{"formula": "NaLi5O3", "sg": "P4/nmm", "xc": "r2SCAN", "energy relative to competing phases [meV/atom]": 7}
{"formula": "LiPa3O8", "sg": "I4/mmm", "xc": "r2SCAN", "energy relative to competing phases [meV/atom]": -33}
{"formula": "Zr21Si6C6N22", "sg": "P-3m1", "xc": "r2SCAN", "energy relative to competing phases [meV/atom]": 57, "E_coh [eV per atom]": 6.97, "DOS at the Fermi level [per eV per atom]": 0.24}
{"formula": "Li3Hf9Ni3Pd5PtAl3Sn6", "sg": "Cm", "xc": "r2SCAN", "energy relative to competing phases [meV/atom]": 32}
{"formula": "Zn2Ga2S5", "sg": "P1", "xc": "r2SCAN", "energy relative to competing phases [meV/atom]": 37}
{"formula": "KTaSe2", "sg": "P63/mmc", "xc": "r2SCAN+rVV10", "remark": "with spin-orbit coupling", "energy relative to competing phases [meV/atom]": 55}
{"formula": "Sn2GeO6", "sg": "Pbcn", "xc": "r2SCAN", "energy relative to competing phases [meV/atom]": 49, "E_coh [eV per atom]": 4.85}
{"formula": "Rb3Cr7O12", "sg": "C2/m", "xc": "r2SCAN", "energy relative to competing phases [meV/atom]": 3}
{"formula": "Sn3VMo3SbO16", "sg": "Pm", "xc": "r2SCAN", "energy relative to competing phases [meV/atom]": 91}
{"formula": "Rb3La2AuS4", "sg": "R-3m", "xc": "r2SCAN", "remark": "with spin-orbit coupling", "energy relative to competing phases [meV/atom]": 31}
{"formula": "Mg11Mo12O48", "sg": "C2/m", "xc": "r2SCAN+U", "energy relative to competing phases [meV/atom]": 60}
{"formula": "CsKIn2F6", "sg": "Pc", "xc": "r2SCAN+rVV10", "energy relative to competing phases [meV/atom]": 54}
{"formula": "AlB12C6N10", "sg": "Amm2", "xc": "r2SCAN", "energy relative to competing phases [meV/atom]": 93}
{"formula": "KRu11O44(IO3)", "sg": "P1", "xc": "optB86b-vdW", "remark": "with spin-orbit coupling", "energy relative to competing phases [meV/atom]": 41}
{"formula": "CsZr18Se4S12", "sg": "Cmm2", "xc": "r2SCAN", "energy relative to competing phases [meV/atom]": 30, "E_coh [eV per atom]": 5.87, "DOS at the Fermi level [per eV per atom]": 0.24}
{"formula": "Ce2ZrO6", "sg": "C2/c", "xc": "r2SCAN", "energy relative to competing phases [meV/atom]": 35}
{"formula": "ordered Li2Te0.75S0.25", "sg": "I4/mmm", "xc": "r2SCAN", "energy relative to competing phases [meV/atom]": 27}
{"formula": "SrLa8Zr7N16", "sg": "P1", "xc": "r2SCAN", "energy relative to competing phases [meV/atom]": 26}
{"formula": "Ba12TiO8(O2)6", "sg": "I4/mmm", "xc": "r2SCAN", "energy relative to competing phases [meV/atom]": 20}
{"formula": "ZrGe", "sg": "Fm-3m", "xc": "r2SCAN", "energy relative to competing phases [meV/atom]": 20, "DOS at the Fermi level [per eV per atom]": 0.20}
{"formula": "Hf19Os25Ga11", "sg": "I4", "xc": "r2SCAN", "energy relative to competing phases [meV/atom]": 6, "E_coh [eV per atom]": 7.06}
{"formula": "La3Ge2", "sg": "R-3", "xc": "r2SCAN", "energy relative to competing phases [meV/atom]": 50, "DOS at the Fermi level [per eV per atom]": 0.40}
{"formula": "Sc9B6N4H4", "sg": "P3m1", "xc": "r2SCAN", "energy relative to competing phases [meV/atom]": 33, "DOS at the Fermi level [per eV per atom]": 0.22}
{"formula": "Y8AlSi2O16(AsO4)", "sg": "P1", "xc": "r2SCAN", "energy relative to competing phases [meV/atom]": 30}